Calculated properties

With r2SCAN+rVV10, we obtain for Bi10Se3 in R-3m a density ρ of 9.05 g cm⁻³, a decomposition energy ΔE_d (compound minus competing phases) of 8 meV per atom, an E_coh per atom of 2.74 eV atom⁻¹ and a N(E_F) of 0.07 per eV per atom.
Calculations on ordered Cd0.5Zn0.5Se in I-42d with r2SCAN+rVV10 yield a density ρ of 5.53 g cm⁻³, a decomposition energy ΔE_d (compound minus competing phases) of 4 meV per atom and an E_coh per atom of 2.88 eV atom⁻¹.
Calculations on rhombohedral Sb2Te3 in R-3m with r2SCAN+U+rVV10 yield a density ρ of 6.33 g cm⁻³ and a decomposition energy ΔE_d (compound minus competing phases) of -36 meV per atom. In the lab, it shows a density of 6.44 g/cm³ (298 K).
Calculations on ZnBeGe2N4 in Pc with r2SCAN+rVV10 yield a density ρ of 5.60 g cm⁻³, a decomposition energy ΔE_d (compound minus competing phases) of 21 meV per atom and an E_coh per atom of 4.68 eV atom⁻¹.
With r2SCAN, we obtain for ScRhSb in Pnma a density ρ of 7.77 g cm⁻³, a decomposition energy ΔE_d (compound minus competing phases) of 61 meV per atom, an E_coh per atom of 4.99 eV atom⁻¹ and a N(E_F) of 0.43 per eV per atom.
Calculations on ZrW2O8 in P213 with r2SCAN yield a density ρ of 4.99 g cm⁻³, a decomposition energy ΔE_d (compound minus competing phases) of 47 meV per atom and an E_coh per atom of 6.69 eV atom⁻¹. Experimentally, it has a density of 5.072 g/cm³.
Calculations on RhPt3Si8 in Pm-3m with r2SCAN yield a density ρ of 8.07 g cm⁻³, a decomposition energy ΔE_d (compound minus competing phases) of 38 meV per atom, an E_coh per atom of 5.45 eV atom⁻¹ and a N(E_F) of 0.16 per eV per atom.
Calculations on GdAgGe in P-62m with r2SCAN yield a density ρ of 8.86 g cm⁻³, a decomposition energy ΔE_d (compound minus competing phases) of -58 meV per atom, an E_coh per atom of 4.26 eV atom⁻¹ and a N(E_F) of 0.08 per eV per atom.
With r2SCAN, we obtain for Cu2InBSe4 in I-42m a density ρ of 5.80 g cm⁻³, a decomposition energy ΔE_d (compound minus competing phases) of 46 meV per atom and an E_coh per atom of 3.66 eV atom⁻¹.
Calculations on Zr8TiNb7C16 in P-1 with r2SCAN yield a density ρ of 6.99 g cm⁻³, a decomposition energy ΔE_d (compound minus competing phases) of 6 meV per atom, an E_coh per atom of 7.64 eV atom⁻¹ and a N(E_F) of 0.29 per eV per atom.
Calculations on Sc4InSe6 in Cmcm with r2SCAN+rVV10 yield a density ρ of 5.03 g cm⁻³, a decomposition energy ΔE_d (compound minus competing phases) of 107 meV per atom, an E_coh per atom of 4.94 eV atom⁻¹ and a N(E_F) of 0.28 per eV per atom.
With r2SCAN+D4, we obtain for Sb24BAs7S48 in Cm a density ρ of 4.27 g cm⁻³ and a decomposition energy ΔE_d (compound minus competing phases) of 29 meV per atom.
With r2SCAN, we obtain for YSc2Mg2 in I4/mmm a density ρ of 2.96 g cm⁻³, a decomposition energy ΔE_d (compound minus competing phases) of 22 meV per atom, an E_coh per atom of 3.16 eV atom⁻¹ and a N(E_F) of 0.89 per eV per atom.
With r2SCAN, we obtain for PrNi2P2 in I4/mmm a density ρ of 7.08 g cm⁻³, a decomposition energy ΔE_d (compound minus competing phases) of 2 meV per atom and a N(E_F) of 0.34 per eV per atom.
With r2SCAN, we obtain for CoNiSb6 in C2/m a density ρ of 7.42 g cm⁻³, a decomposition energy ΔE_d (compound minus competing phases) of 16 meV per atom, an E_coh per atom of 3.21 eV atom⁻¹ and a N(E_F) of 0.40 per eV per atom.
With r2SCAN+rVV10, we obtain for Ca2Ni2Zn in Immm a density ρ of 4.68 g cm⁻³, a decomposition energy ΔE_d (compound minus competing phases) of -7 meV per atom, an E_coh per atom of 3.37 eV atom⁻¹ and a N(E_F) of 0.50 per eV per atom.
Calculations on Ca5Ga2As6 in Pbam with r2SCAN yield a density ρ of 4.23 g cm⁻³, a decomposition energy ΔE_d (compound minus competing phases) of -16 meV per atom and an E_coh per atom of 3.69 eV atom⁻¹. Experimentally, Ca5Ga2As6 (Pbam) has a density of 4.11 g/cm³ (orthorhombic, directly measured).
Calculations on Rb2MoF8 in Pnma with r2SCAN+rVV10 yield a density ρ of 4.22 g cm⁻³, a decomposition energy ΔE_d (compound minus competing phases) of -56 meV per atom and an E_coh per atom of 4.29 eV atom⁻¹.
With r2SCAN, we obtain for Pt7Ag3 in Amm2 a density ρ of 17.81 g cm⁻³, a decomposition energy ΔE_d (compound minus competing phases) of 73 meV per atom, an E_coh per atom of 4.81 eV atom⁻¹ and a N(E_F) of 0.98 per eV per atom.
Calculations on CeRu2OsB2 in Cmmm with r2SCAN yield a density ρ of 11.58 g cm⁻³, a decomposition energy ΔE_d (compound minus competing phases) of 11 meV per atom, an E_coh per atom of 6.68 eV atom⁻¹ and a N(E_F) of 0.66 per eV per atom.
With r2SCAN, we obtain for Co2Ge3 in C2/c a density ρ of 7.61 g cm⁻³, a decomposition energy ΔE_d (compound minus competing phases) of 99 meV per atom, an E_coh per atom of 4.20 eV atom⁻¹ and a N(E_F) of 0.34 per eV per atom.
Calculations on hübnerite (MnWO4) with r2SCAN+rVV10 yield a density ρ of 7.44 g cm⁻³, a decomposition energy ΔE_d (compound minus competing phases) of -101 meV per atom and an E_coh per atom of 6.22 eV atom⁻¹. Experimentally, it has a density of 7 g/cm³ (huebnerite).
Calculations on Cu3Sn4 in C2/m with r2SCAN+rVV10 yield a density ρ of 8.15 g cm⁻³, a decomposition energy ΔE_d (compound minus competing phases) of 59 meV per atom, an E_coh per atom of 3.71 eV atom⁻¹ and a N(E_F) of 0.33 per eV per atom.
Calculations on PtZnBi in F-43m with r2SCAN yield a density ρ of 12.15 g cm⁻³, a decomposition energy ΔE_d (compound minus competing phases) of 133 meV per atom, an E_coh per atom of 3.43 eV atom⁻¹ and a N(E_F) of 0.32 per eV per atom.
With r2SCAN, we obtain for ZnScGaO4 in R3m a density ρ of 5.14 g cm⁻³, a decomposition energy ΔE_d (compound minus competing phases) of 36 meV per atom and an E_coh per atom of 5.40 eV atom⁻¹.
Calculations on AgAu7 in Fm-3m with r2SCAN+rVV10 yield a density ρ of 17.97 g cm⁻³, a decomposition energy ΔE_d (compound minus competing phases) of 0 meV per atom, an E_coh per atom of 3.76 eV atom⁻¹ and a N(E_F) of 0.26 per eV per atom.
With r2SCAN+rVV10, we obtain for BaSrPb2O6 in Pmc21 a density ρ of 8.07 g cm⁻³, a decomposition energy ΔE_d (compound minus competing phases) of 9 meV per atom and an E_coh per atom of 4.73 eV atom⁻¹.
Calculations on ferroelectric LiNbO3 with r2SCAN yield a density ρ of 4.64 g cm⁻³, a decomposition energy ΔE_d (compound minus competing phases) of -27 meV per atom and an E_coh per atom of 6.10 eV atom⁻¹. In the lab, it shows a density of 4.64 g/cm³ (298 K).
With optB86b-vdW, we obtain for LaSbOTe2 in P4/nmm a density ρ of 6.31 g cm⁻³ and a decomposition energy ΔE_d (compound minus competing phases) of 57 meV per atom.
With r2SCAN+rVV10, we obtain for Y2NiBi4 in P-4m2 a density ρ of 9.54 g cm⁻³, a decomposition energy ΔE_d (compound minus competing phases) of 28 meV per atom, an E_coh per atom of 4.02 eV atom⁻¹ and a N(E_F) of 0.43 per eV per atom.
With r2SCAN, we obtain for Ti5Ga2C3 in R-3m a density ρ of 5.32 g cm⁻³, a decomposition energy ΔE_d (compound minus competing phases) of 0 meV per atom, an E_coh per atom of 6.08 eV atom⁻¹ and a N(E_F) of 0.29 per eV per atom.
Calculations on V15Si8O52(AsO4) in R3 with r2SCAN yield a density ρ of 3.04 g cm⁻³, a decomposition energy ΔE_d (compound minus competing phases) of 62 meV per atom and an E_coh per atom of 5.89 eV atom⁻¹.